Simulation summary

cubic CdTe, +1.5% uniaxial strain along [110] / PET-OMat-S (machine-learned potential) / energy difference ΔE with respect to the unstrained lattice 0.914 meV atom⁻¹ / longitudinal stress in uniaxial tension (+) or compression (−) 0.542 GPa
trigonal ZrTl2F6 (P-3m1, no. 164), +2% biaxial strain in the (0001) plane / r²SCAN / unit cell dimension a 6.242 Å / cell length c 4.714 Å / density 6.410 g/cm3 / mean nearest-neighbour (NN) spacing 2.190 Å / smallest first-neighbour distance of fluorine 2.020 Å / largest F–ligand distance in the first coordination shell 2.020 Å
orthorhombic Al6NiFe2Mn3 (Cmmm, no. 65) / LDA (remark: doubtful: it includes the strain energy of another functional's geometry) / enthalpy of mixing ΔH_mix from the P4/mmm end members MnFeAl2 and MnNiAl2 -16.74 meV atom⁻¹
Pb3Si11 (I-4m2) / PET-OMat-S (machine-learned potential) / bulk modulus 63 GPa
Cd3Mg2Se2Te3 (R3m) / r²SCAN / minimum optical phonon frequency ω_min at the Γ point (imaginary modes negative) 22.23 cm-1
trigonal GaInScN3 (P3m1, no. 156), at 12 GPa / WC / atomic volume 10.5 Å^3/atom
BaLaGa2Ge2 (P-3m1) / PBEsol / atomic volume 24.8 Å^3/atom
La3YS4 (Cmmm) / r²SCAN / intrinsic resistivity at 300 K 23.3 micro-ohm cm
LaLuCo2Si2 (Imma) / PET-OMat-S (machine-learned potential) (remark: doubtful: it relaxed to a cell whose proportions differ from the given one's by over 8%) / atomic volume 18.2 Å^3/atom
cubic GaInMn6C2 (Fm-3m, no. 225) / r²SCAN / net spin moment 1.96 μB per atom
rhombohedral MgSrTe2 (R-3m, no. 166) / PBEsol / bulk modulus 42 GPa
Ba2MgS2Br2 (I4/mmm) / PET-OMat-S (machine-learned potential) / enthalpy of formation -2.00 eV/atom
Ga2Al4N5P (P3m1) / HSE06 / atomic volume 12.0 Å^3/atom
orthorhombic SnPbMg2Te4 (Pmm2, no. 25) / LDA / enthalpy of formation -0.56 eV/atom
trigonal Zn2MgS3 (P3m1, no. 156) / PET-OMAD-S (machine-learned potential) / stiffness matrix element C44 20.52 GPa / VRH Poisson's ratio 0.331 / polycrystalline longitudinal elastic wave velocity vl 5.464 km s⁻¹ / S-wave velocity of the polycrystalline material 2.748 km s⁻¹ / elastic Debye temperature θD 336.5 K
CuSiO3 (Pmma), -1.5% uniaxial strain along [010] / PET-OMat-S+D3(BJ) (machine-learned potential) (remark: not the ground state; without LO-TO splitting) / maximum zone-center phonon frequency (no LO-TO splitting) 956 cm-1